{"formula": "Cl:Si0.5Ge0.5(100)-2×1 with both atoms of every dimer singly Cl-terminated", "case": "band of the Si-Cl stretch of Cl bonded to Si (4 modes per cell), 1.2 nm² supercell", "xc": "rev-vdW-DF2", "remark": "one random arrangement of the alloy", "average bond length for the stretching mode [Å]": 2.061}
{"formula": "hydroxyl-terminated monoclinic HfO2(-111) with 2.3 terminal and 2.3 bridged OH per nm²", "case": "band of the Hf-O stretch of OH bonded to two Hf (mixed with the antisymmetric Hf-O stretch of O bonded to four Hf; antisymmetric Hf-O stretch of O bonded to C and two Hf; one mode per cell) at the reacting site after the step O-H* + Hf(OMe)4 → O-Hf(OMe)3* + MeOH, 1.3 nm² supercell", "xc": "r²SCAN+rVV10", "remark": "the product may have lower forms", "average bond length for the stretching mode [Å]": 2.104, "bond-parallel Cartesian force constant k∥ between the two bonded atoms [eV/Å²]": 7.1}
{"formula": "clean (110) surface of molybdenum", "case": "band of the antisymmetric C-H stretch of CH3 bonded to C (the highest in wavenumber of 3 such; one mode per cell) at the reacting site after the step ZnEt2 → ZnEt* + Et*, 1.1 nm² supercell", "xc": "rev-vdW-DF2", "remark": "the product may have lower forms", "average bond length for the stretching mode [Å]": 1.100}
{"formula": "Si(111) slab bearing a single chemisorbed OH on every top-layer atom", "case": "band of the O-H stretch of OH bonded to Si (3 modes per cell) at the reacting site after the step O-H* + HfCl4 → O-HfCl3* + HCl, 1.2 nm² supercell", "xc": "GGA-PBEsol", "remark": "an idealized termination; the product may have lower forms", "average bond length for the stretching mode [Å]": 0.975}
{"formula": "clean (111) surface of iridium", "case": "band of the symmetric Si-C stretch of CH3 bonded to Si (one mode per cell) at the reacting site before the step Cl* + SiMe3* → SiMe3Cl (earlier: SiMe3Cl dissociates at its bond to Cl), 1.0 nm² supercell", "xc": "GGA-PBEsol", "average bond length for the stretching mode [Å]": 1.883}
{"formula": "α-cristobalite SiO2(101) with 4.9 single silanols per nm²", "case": "band of the O-H stretch of OH bonded to Hf and Si (one mode per cell) at the reacting site before the step Hf-O-H* + GaMe3 → Hf-O-GaMe2* + CH4 (earlier: HfCl4 binds at O-H and loses Cl as HCl, then H2O replaces the grafted group's Cl with OH, releasing HCl (three times)), 1.6 nm² cell", "xc": "rev-vdW-DF2", "average bond length for the stretching mode [Å]": 0.979}
{"formula": "amorphous InGaZnO4 with 6.9 OH/nm²", "case": "band of the Si-H stretch of SiH2 bonded to two O (the higher in wavenumber of 2 such; one mode per cell) at the reacting site after the step O-H* + O-SiH3* → (O)2SiH2* + H2 (earlier: SiH3(NiPr2) binds at O-H and loses NiPr2 as HNiPr2), 1.2 nm² supercell", "xc": "GGA-PBEsol", "remark": "one small patch, and a learned potential made the glass; the product may have lower forms", "average bond length for the stretching mode [Å]": 1.498}
{"formula": "bare Ru(0001)", "case": "band of the N-H stretch of NH bonded to three Ru (one mode per cell) at the reacting site after the step NH2* → NH* + H* (earlier: NH2 is adsorbed alone), 1.0 nm² cell", "xc": "rev-vdW-DF2", "remark": "the product may have lower forms", "average bond length for the stretching mode [Å]": 1.029}
{"formula": "hydroxylated α-Al2O3(0001) surface with 15.3 bridging OH groups per nm²", "case": "band of the O-H stretch of OH bonded to two Al (one mode per cell) at the reacting site after the step O-H* + O-Hf(OH)3* → (O)2Hf(OH)2* + H2O (earlier: HfCl4 binds at O-H and loses Cl as HCl, then H2O replaces the grafted group's Cl with OH, releasing HCl (three times)), 1.4 nm² supercell", "xc": "GGA-PBEsol", "remark": "the product may have lower forms", "average bond length for the stretching mode [Å]": 0.973}
{"formula": "Ge(100)-(2×1), with one H on each dimer atom", "case": "band of the symmetric Hf-N stretch of N bonded to two C and Hf (mixed with the rock of CH3 bonded to N; symmetric N-C stretch of CH3 bonded to N; one mode per cell) at the reacting site after the step Ge-H* + Hf(NMe2)4 → Ge-Hf(NMe2)3* + HNMe2, 1.3 nm² cell", "xc": "r²SCAN+rVV10", "remark": "the product may have lower forms", "average bond length for the stretching mode [Å]": 2.004, "bond-parallel Cartesian force constant k∥ between the two bonded atoms [eV/Å²]": 20.5, "contrib. of named motion to band [%]": 49}
{"formula": "clean (0001) facet of hexagonal La2O3", "case": "band of the antisymmetric Si-C stretch of CH3 bonded to Si (mixed with the rock of CH3 bonded to Si; 2 modes per cell) at the reacting site after the step SiMe3(NMe2) → SiMe3* + NMe2*, 1.2 nm² supercell", "xc": "r²SCAN+rVV10", "remark": "the product may have lower forms", "average bond length for the stretching mode [Å]": 1.870, "bond-parallel Cartesian force constant k∥ between the two bonded atoms [eV/Å²]": 14.4, "contrib. of named motion to band [%]": 52}
{"formula": "β-Si3N4(0001) with surface densities of 6.0 nm⁻² for NH2 and 6.0 nm⁻² for NH", "case": "band of the Si-N stretch of NH2 bonded to Si (mixed with the motion of the slab's own bonds; 9 modes per cell), 1.5 nm² supercell", "xc": "GGA-PBEsol", "average bond length for the stretching mode [Å]": 1.732}